First-principles data

| Formula | Space group | Case | Functional | Remark | Result |
|---|---|---|---|---|---|
| Cs3Rb2CuSb2 | R-3m | - | HSE06 | - | shear modulus (Hill average) 6.49 GPa; Young's modulus (Hill average) 16.77 GPa; elastic constant C11 26.82 GPa; elastic constant C12 10.24 GPa; elastic constant C13 3.09 GPa; elastic constant C33 34.77 GPa |
| NbW3Mo2 | Imma, #74 | (001) face, 9.0 Å film | PBEsol | - | density of states within about 0.2 eV of the Fermi level 0.687 states/eV per atom |
| Sr2Rh4CuSb3 | C222 | Co substituting for Rh (site 1 of 3), 1 in 12 | HSE06 | doubtful: it includes the strain energy of another functional's geometry | substitution energy 1.25 eV |
| calcium squarate | I41/amd, #141 | (110) face, 9.7 Å film | rVV10 | doubtful: it includes the strain energy of another functional's geometry | surface energy 0.52 J/m2 |
| K2Pd2CoS4 | Fmmm, #69 | (110) face, 10.5 Å film | PBEsol | - | surface energy 0.80 J/m2 |
| LaNbMnGe2 | I-4m2, #119 | - | HSE06 | - | computed band gap 0.00 eV |
| Sr2MnO3F | P4/nmm, #129 | (100) face, 9.5 Å film | PBEsol | not the ground state | surface energy 0.85 J/m2 |
| CaNi2P2O8 | R-3 | neutral Ca vacancy, 52-atom cell | r2SCAN50 | - | computed widest gap near the Fermi level 7.170 eV; computed gap between filled and empty levels 1.441 eV; net spin moment of the cell 2 μB; largest spin moment on one atom 1.840 μB |
| Fr5Br2I3 | C2/m, #12 | (110) face, 15.2 Å film | PBEsol | - | ionization potential 5.13 eV |
| BaPt2Zn2 | I4/mmm, #139 | (100) face, 10.8 Å film | PBEsol | - | work function 3.50 eV |
| CoAuIn3 | P3m1, #156 | (11-20) face, 6.7 Å film | HSE06 | - | density of states within about 0.2 eV of the Fermi level 0.419 states/eV per atom |
| PdP2S6 | C2, #5 | - | LDA | - | computed smallest direct gap 0.809 eV |